formula; symmetry; case; theory; remark; result
Fe2Si5; P4/mmm, #123; +3% biaxial strain in the (001) plane; PBEsol; -; mean density of states in a window of roughly ±0.4 eV centred on E_F 0.483 states/eV per atom
Cr5FeSe3Te3; P3m1, #156; -1.5% biaxial strain in the (0001) plane, other dimensions held; PBE; -; "mean density of states in a window of roughly ±0.4 eV centred on E_F 0.698 states/eV per atom; spin polarization P close to the Fermi level 19.49 %; maximum spin magnetic moment on a single atom 3.482 Bohr magnetons"
dinickel phosphide; Pnma, #62; -; PBEsol; -; mean density of states in a window of roughly ±0.4 eV centred on E_F 0.605 states/eV per atom
COZr2; P4/mmm, #123; -; PBE; -; "mean density of states in a window of roughly ±0.4 eV centred on E_F 0.367 states/eV per atom; relative energy E_rel (reference: R-3m ordering) 94.50 meV per atom"
CoZn3O4; Pm; -; LDA; doubtful; mean density of states in a window of roughly ±0.4 eV centred on E_F 0.354 states/eV per atom
Al8Cu2IrNi5; Cmmm, #65; +1.2% uniaxial strain along [100]; PBE; -; mean density of states in a window of roughly ±0.4 eV centred on E_F 0.365 states/eV per atom
PbSiCSn; P3m1; -; r2SCAN; -; mean density of states in a window of roughly ±0.4 eV centred on E_F 0.333 states/eV per atom
Al8Co3Ru5; Pmmm, #47; +2.25% shear strain between [010] and [001]; PBEsol; -; "mean density of states in a window of roughly ±0.4 eV centred on E_F 0.613 states/eV per atom; energy difference ΔE with respect to the unstrained lattice 2.618 meV per atom; σ_shear 3.007 GPa"
silicon carbide; C2, #5; -; rSCAN; -; mean density of states in a window of roughly ±0.4 eV centred on E_F 0.135 states/eV per atom
WFe; Cmmm; -1.2% biaxial strain in the (001) plane; WC; -; "mean density of states in a window of roughly ±0.4 eV centred on E_F 0.806 states/eV per atom; maximum spin magnetic moment on a single atom 1.889 Bohr magnetons"
Sn3Th5; P63/mcm, #193; -; PBEsol; doubtful; mean density of states in a window of roughly ±0.4 eV centred on E_F 0.927 states/eV per atom
Mo2N3W; C2/m, #12; -; PBEsol; -; mean density of states in a window of roughly ±0.4 eV centred on E_F 0.453 states/eV per atom